At the EAM (force field) level, FePtNi6 (#123) shows a bulk modulus of 186 GPa.